Simulation summary

Formula & Symmetry & Method & Hydrostatic bulk modulus [GPa] & measured \\
\hline
monoclinic Ba$_{2}$MgO$_{3}$ & C2/c & r2SCAN meta-GGA & 75.9 & - \\
SiO2 & Cmcm & r2SCAN meta-GGA & 93.5 & SiO2 (amorphous, fused silica): bulk modulus = 37 GPa (approximate value) \\
tetragonal La$_{4}$AuIn$_{3}$ & P4/mmm & r2SCAN meta-GGA & 52.4 & - \\
tetragonal Ba$_{5}$Ca & P4/mmm & r2SCAN meta-GGA & 9.3 & - \\